Computed values

| compound | symmetry | case | functional | remark | result |
|---|---|---|---|---|---|
| ordered In₀.₅Al₀.₅Sb | R3m | - | PBEsol | - | computed smallest direct gap 0.401 eV |
| La₂Ni₃GaGe₄ | P-4m2 | neutral native Ge interstitial (Geᵢ), pure-element reservoirs, 30-atom supercell | HSE06 | doubtful: it includes the strain energy of another functional's geometry | formation energy 2.58 eV |
| full-Heusler TiMn2Ge | Fm-3m | - | BEEF-vdW | doubtful: it includes the strain energy of another functional's geometry | formation energy -0.33 eV/atom |
| SrMgAg5 | I-4m2 | neutral H interstitial, 28-atom cell, from the pure elements | SevenNet-l3i5 (machine-learned potential) | - | formation energy 0.32 eV |
| MnPtRhPd₆ | Cm | - | PBEsol | not the ground state | volume 14.3 Å³/atom |
| Na2SVO4F3 | P-1 | neutral O vacancy (site 4 of 4), 44-atom cell | HSE06 | doubtful | computed widest gap near the Fermi level 3.194 eV |
| MnFe₆Pt₃Ni₄ | P4mm | - | r²SCAN | - | lattice constant a 2.676 Å; lattice constant c 24.64 Å |
| Pb3CdSn2S6 | P-1 | neutral Pb vacancy (site 2 of 2), 36-atom cell, from the pure elements | HSE06 | doubtful: it includes the strain energy of another functional's geometry | formation energy 0.89 eV |
| Ca2HgBr6 | C2/m | sheet, 4 layers | LDA | - | electron affinity 5.36 eV |
| SrV3O8 | C2/m | (110) surface, 14.0 Å film | HISS | - | net magnetic moment 0.08 μB/atom |
| Fe4Te3SeS4 | Cm | - | HSE06 | - | computed band gap 0.00 eV |
| ordered W₀.₆₈₇₅Mo₀.₃₁₂₅ | Pm | neutral W vacancy (V_W) (site 3 of 8), supercell size: 32 atoms, chemical potential limit: W-rich | HSE06 | doubtful: it includes the strain energy of another functional's geometry | formation energy 4.16 eV |